Simulation summary

Si6B7P7H36 in P2 | r2SCAN | calculated band gap 4.95 eV